Calculated properties

| formula | space group | functional | result |
|---|---|---|---|
| monoclinic BaLa5S6 | C2/m, #12 | r2SCAN+rVV10 | mean Bader basin volume V_Bader of Ba 25.3 Å^3; mean Bader basin volume V_Bader of La 22.9 Å^3; mean Bader basin volume V_Bader of S 29.0 Å^3 |
| monoclinic Ca2Te2O7 | Cm, #8 | DFT (r2SCAN) | mean Bader basin volume V_Bader of Ca 12.3 Å^3; mean Bader basin volume V_Bader of Te 14.7 Å^3; mean Bader basin volume V_Bader of O 15.1 Å^3 |
| tetragonal Ca4LaPd5 | P4/mmm, #123 | DFT (r2SCAN) | mean Bader basin volume V_Bader of Ca 13.7 Å^3; mean Bader basin volume V_Bader of La 21.3 Å^3; mean Bader basin volume V_Bader of Pd 29.2 Å^3 |
| monoclinic BaNiGa | P21/c, #14 | DFT (r2SCAN) | mean Bader basin volume V_Bader of Ba 29.4 Å^3; mean Bader basin volume V_Bader of Ni 20.4 Å^3; mean Bader basin volume V_Bader of Ga 26.3 Å^3 |
| rhombohedral Na3Ir(NO2)6 | R-3m, #166 | DFT (r2SCAN) | mean Bader basin volume V_Bader of Na 8.5 Å^3; mean Bader basin volume V_Bader of Ir 13.7 Å^3; mean Bader basin volume V_Bader of N 7.4 Å^3; mean Bader basin volume V_Bader of O 15.3 Å^3 |
| monoclinic Ba2GeSe4 | P21/m, #11 | r2SCAN+rVV10 | mean Bader basin volume V_Bader of Ba 27.8 Å^3; mean Bader basin volume V_Bader of Ge 14.8 Å^3; mean Bader basin volume V_Bader of Se 36.1 Å^3 |
| orthorhombic Pb2PtO4 | Pbam, #55 | DFT (r2SCAN) | mean Bader basin volume V_Bader of Pb 25.2 Å^3; mean Bader basin volume V_Bader of Pt 13.0 Å^3; mean Bader basin volume V_Bader of O 13.0 Å^3 |
| monoclinic Sr2InGe | P21/m, #11 | DFT (r2SCAN) | mean Bader basin volume V_Bader of Sr 22.7 Å^3; mean Bader basin volume V_Bader of In 43.2 Å^3; mean Bader basin volume V_Bader of Ge 41.6 Å^3 |
| rhombohedral LiBiP2Se6 | R-3, #148 | r2SCAN+rVV10 | mean Bader basin volume V_Bader of Li 3.8 Å^3; mean Bader basin volume V_Bader of Bi 24.1 Å^3; mean Bader basin volume V_Bader of P 15.0 Å^3; mean Bader basin volume V_Bader of Se 32.6 Å^3 |
| hexagonal La3Mg3Ir2Au | P-62m, #189 | DFT (r2SCAN) | mean Bader basin volume V_Bader of La 22.9 Å^3; mean Bader basin volume V_Bader of Mg 8.0 Å^3; mean Bader basin volume V_Bader of Ir 36.2 Å^3; mean Bader basin volume V_Bader of Au 43.4 Å^3 |
| triclinic C9H15NOS | P-1, #2 | r2SCAN+rVV10 | mean Bader basin volume V_Bader of C 9.5 Å^3; mean Bader basin volume V_Bader of H 6.1 Å^3; mean Bader basin volume V_Bader of O 15.4 Å^3; mean Bader basin volume V_Bader of N 9.8 Å^3; mean Bader basin volume V_Bader of S 25.5 Å^3 |
| tetragonal SrLa2Ag3 | P4/mmm, #123 | DFT (r2SCAN) | mean Bader basin volume V_Bader of Sr 21.8 Å^3; mean Bader basin volume V_Bader of La 24.9 Å^3; mean Bader basin volume V_Bader of Ag 33.0 Å^3 |